PET-OMat-S (machine-learned potential) run on monoclinic Y2GeSnO7 (space group #8) finished: average volume per atom = 15.3 Å3/atom
DFT (PBEsol) run on CsK2 (space group P63/mmc), -1% biaxial strain in the (0001) plane finished: average volume per atom = 69.6 Å3/atom
DFT (r2SCAN) run on hexagonal perovskite rubidium nickel chloride, under uniaxial strain of +2% in the [0001] direction, other dimensions fixed finished: maximum atom-resolved spin moment = 1.577 Bohr magnetons, strain energy Es = 1.510 meV per atom, σ (uniaxial, tension positive) = 1.193 GPa; vs expt.: unstrained RbNiCl3 (P63/mmc): ordered moment 1.6 μB (for Ni, extrapolated to 0 K)
GFN1-xTB (tight binding) run on molybdenum diselenide (MoSe2), 2D sheet, uniaxially strained in-plane by +2%, normal to a shortest lattice vector, remaining dimensions unchanged finished: lowest optical phonon frequency at Γ (imaginary shown as negative) = 136.6 1/cm